First-principles data

* zinc-blende mercury selenide (No. 216), Co substitutional on Hg, doped with 12.5% cobalt: DFT-r2SCAN calculated highest occupied to lowest unoccupied eigenvalue gap 0.000 eV
* Ti6IrCo intermetallic (No. 139), (100) surface plane, t_film = 8.5 Å: PET-OMat-S (machine-learned potential) surface formation energy 1.65 J/m²
* RhTeS2 (10-10) surface (No. 166), t_film = 10.2 Å: DFT-HSE06 (remark: doubtful: it includes the strain energy of another functional's geometry) surface formation energy 0.75 J/m²
* CsRb2BiF6 (R3), neutral F vacancy (site 2 of 2), 40-atom cell, from the pure elements: DFT-HSE06 (remark: doubtful: it includes the strain energy of another functional's geometry) E_form 5.19 eV
* yttrium indium nitride YIn3N4 (No. 221), C substitutional on N (next to 6 In), doped with 25% carbon: r2SCAN+rVV10 DOS near E_F (about ±0.4 eV) 0.361 states/eV per atom
* MgAg2SiS4 (I-42m), (100) surface, 11.0 Å film: DFT-r2SCAN electron affinity χ 4.52 eV
* scandium boride ScB4 (No. 127), (100) surface plane, t_film = 13.8 Å: DFT-r2SCAN surface formation energy 2.56 J/m²
* TaRu3 intermetallic, (0001)-oriented film, around 9 angstroms thick, outermost ruthenium swapped out for rhodium: DFT-PBEsol DOS near E_F (about ±0.2 eV) 1.023 states/eV per atom